First-principles data

According to DFT-HSE06, an O vacancy in amorphous InGaZnO4 of low density (4.75 g/cm³) (168-atom sample no. 7) (remark: a learned potential made the glass; not checked against measurements; the RPA puts such levels lower in energy) has an E_CBM − ε(+2/0), each charge state in its own ground-state site of 0.24 eV.
According to DFT-HSE06, oxygen interstitial (O_i) in a-In-Ga-Zn-O with In:Ga:Zn = 2:1:1 (peroxide dumbbell when relaxed at charge 0, O–In bonds of 2.25/2.34 Å at one end and 2.23/2.29/2.30 Å at the other) (remark: a learned potential made the glass; not checked against measurements, and a related check on crystals missed; a single hole may be bound too weakly; one site in one model; a lower form of another sort isn't counted) has a (0/−1) thermodynamic transition level below the conduction band edge of 0.29 eV, a (−1/−2) thermodynamic transition level below the conduction band edge of 1.11 eV, a (0/−1) thermodynamic transition level above the valence band edge of 1.82 eV and a (−1/−2) thermodynamic transition level above the valence band edge of 1.01 eV.
At the DD-PBE0 level, substitutional N on the O site in amorphous Ga-Zn-O (Ga:Zn = 1:2) (in place of an O atom that was bonded to four Zn atoms at 1.96, 1.97, 1.99 and 2.00 Å) (remark: a learned potential made the glass; not checked against measurements, and a related check on crystals missed; a single hole may be bound too weakly; one site in one model) shows a (+1/0) thermodynamic transition level below the conduction band edge of 2.56 eV, a (0/−1) thermodynamic transition level below the conduction band edge of 1.49 eV, a (+1/0) thermodynamic transition level above the valence band edge of 1.58 eV and a (0/−1) thermodynamic transition level above the valence band edge of 2.65 eV.
At the DFT-HSE06 level, a substitutional nitrogen impurity (N_O) in amorphous In-Ga-Zn-O of composition In:Ga:Zn = 2:1:2 (original O-site coordination: 1 Zn + 2 In at 1.97, 2.04 and 2.09 Å, respectively) (remark: a learned potential made the glass; not checked against measurements, and a related check on crystals missed; the RPA puts such levels lower in energy; one site in one model) shows a (+1/−1) thermodynamic transition level below the conduction band edge of 0.44 eV.
At the HISS level, an interstitial O2 molecule in amorphous In-Ga-Zn oxide (In:Ga:Zn = 4:1:1) (mean over sites beside voids) (remark: a learned potential made the glass; not checked against measurements, and a related check on crystals missed) shows a (0/−2) thermodynamic transition level below the conduction band edge of 0.94 eV, a (0/−1) thermodynamic transition level below the conduction band edge of 1.10 eV and a (−1/−2) thermodynamic transition level below the conduction band edge of 0.78 eV.
According to r2SCAN+rVV10 + spin-orbit coupling, Y atom occupying the N lattice site of a freestanding h-BN single layer (remark: the electrons may not be bound; the same atoms are lower as another defect; the conduction band edge is a weakly bound state; its spin or shape changed in this method; such values missed their lab check) has a (0/−1) thermodynamic transition level below the conduction band edge of 1.18 eV.
According to DFT-r2SCAN, a substitutional fluorine impurity (F_O) in amorphous In-Ga-Zn-O of composition In:Ga:Zn = 1:4:1 (O site, originally CN = 3 with r(O–Ga) = 1.81, 1.87 Å and r(O–Zn) = 1.94 Å) (remark: a learned potential made the glass; not checked against measurements; one site in one model) has a (+1/−1) thermodynamic transition level below the conduction band edge of -0.76 eV.
According to DFT-r2SCAN, substitutional N on the O site in amorphous Ga-Zn-O (Ga:Zn = 1:5) (original O-site coordination: 1 Ga + 2 Zn at 1.80, 1.89 and 1.98 Å, respectively) (remark: a learned potential made the glass; not checked against measurements, and a related check on crystals missed; the RPA puts such levels lower in energy; one site in one model) has a (+1/−1) thermodynamic transition level below the conduction band edge of 0.62 eV.
According to DFT-HSE06, self-trapped holes (a peroxide at charge +2) in amorphous In-Ga-Zn oxide (In:Ga:Zn = 3:1:2) (on atoms within a few Å of an O site at the top of the valence band, originally bonded to Ga at 1.97 Å, Zn at 1.97 Å, Zn at 2.01 Å, Zn at 2.03 Å) (remark: a learned potential made the glass; not checked against measurements, and a related check on crystals missed; one site in one model) has a (+2/0) thermodynamic transition level below the conduction band edge of 1.35 eV and a (+2/0) thermodynamic transition level above the valence band edge of 0.86 eV.
According to HSE06 (relaxed in HSE06), substitutional F on the O site in amorphous Ga-Zn-O (Ga:Zn = 1:1) (original O-site coordination: 1 Ga + 2 Zn at 1.80, 1.85 and 1.96 Å, respectively) (remark: a learned potential made the glass; not checked against measurements; one site in one model; the ion has left its site, so it's more like an interstitial near a neutral vacancy; includes a lasting rearrangement of the glass) has a (+1/−1) thermodynamic transition level below the conduction band edge of -0.05 eV.
At the DFT-HSE06 level, substitutional N on the O site in amorphous In-Zn-O (In:Zn = 2:1) (mean over 4 sites with 4 In around the replaced O) (remark: a learned potential made the glass; not checked against measurements, and a related check on crystals missed; a single hole may be bound too weakly) shows a (+1/0) thermodynamic transition level below the conduction band edge of -0.24 eV, a (0/−1) thermodynamic transition level below the conduction band edge of 0.29 eV, a (+1/0) thermodynamic transition level above the valence band edge of 2.13 eV and a (0/−1) thermodynamic transition level above the valence band edge of 1.60 eV.
At the DFT-r2SCAN level, a peroxide defect (q = +2) formed by hole self-trapping in amorphous In-Zn oxide with In:Zn = 1:1 (mean value for sites at the upper edge of the valence band) (remark: a learned potential made the glass; not checked against measurements, and a related check on crystals missed) shows a (+2/0) thermodynamic transition level below the conduction band edge of 1.01 eV and a (+2/0) thermodynamic transition level above the valence band edge of -0.11 eV.
According to DFT-r2SCAN, a substitutional nitrogen impurity (N_O) in amorphous In-Ga-Zn-O of composition In:Ga:Zn = 3:1:1 (averaged over sites) (remark: a learned potential made the glass; not checked against measurements, and a related check on crystals missed; the RPA puts such levels lower in energy) has a (+1/−1) thermodynamic transition level below the conduction band edge of 0.36 eV.
At the DFT-r2SCAN level, O interstitial in amorphous In-Ga-O (In:Ga = 3:1) (site relaxing to an O–O peroxide dimer in the 0 charge state, with neighbors Ga at 2.07 Å and In at 2.25 and 2.61 Å on one end, In at 2.05 and 2.19 Å on the other) (remark: a learned potential made the glass; not checked against measurements, and a related check on crystals missed; a single hole may be bound too weakly; one site in one model) shows a (0/−1) thermodynamic transition level below the conduction band edge of 0.25 eV, a (−1/−2) thermodynamic transition level below the conduction band edge of 0.43 eV, a (0/−1) thermodynamic transition level above the valence band edge of 1.01 eV and a (−1/−2) thermodynamic transition level above the valence band edge of 0.83 eV.
According to DFT-r2SCAN, oxygen interstitial (O_i) in a-In-Ga-Zn-O with In:Ga:Zn = 2:3:1 (at a site where it rests at charge 0 as a peroxide ion, with O bonded to Ga at 2.11 Å, In at 2.20 Å, In at 2.54 Å, and O bonded to Ga at 2.16 Å, In at 2.17 Å, In at 2.48 Å) (remark: a learned potential made the glass; not checked against measurements, and a related check on crystals missed; a single hole may be bound too weakly; one site in one model; includes a lasting rearrangement of the glass; a lower form of another sort isn't counted) has a (0/−1) thermodynamic transition level below the conduction band edge of 0.68 eV, a (−1/−2) thermodynamic transition level below the conduction band edge of 1.38 eV, a (0/−1) thermodynamic transition level above the valence band edge of 1.02 eV and a (−1/−2) thermodynamic transition level above the valence band edge of 0.33 eV.
At the HISS level, a substitutional nitrogen impurity (N_O) in amorphous In-Ga-Zn-O of composition In:Ga:Zn = 1:1:4 (at an O site with original bond lengths of 1.87, 1.92 and 1.93 Å (Zn–O) and 2.24 Å (In–O)) (remark: a learned potential made the glass; not checked against measurements, and a related check on crystals missed; one site in one model) shows a (+1/−1) thermodynamic transition level below the conduction band edge of 1.01 eV and a (+1/−1) thermodynamic transition level above the valence band edge of 2.20 eV.